First-principles data

orthorhombic YScPd (space group Pnma) / DFT (r2SCAN) / intrinsic resistivity at 300 K 110 μΩ cm